DFT results

[r2SCAN on r2SCAN+rVV10 geometries] bare C54-TiSi2(001), surface Ti atom (bonded to 7 Si, and to N of the adsorbate; 0.1 Å above the adsorbate-free surface's top heavy atom; one of 2 alike) beside intact adsorbed Zr(NMe2)4, coverage 0.64 per nm² (remark: the thin slab distorts; the surface is metastable, as it has a lower form; a bond of the surface opens): Bader atomic charge q(Ti) in the electronic ground state = 1.36 e, Q_Bader of Ti (final state, incl. core-hole charge) = 0.96 e, max–min spread in initial-state Ti 2p3/2 chemical shifts among like atoms = 0.08 eV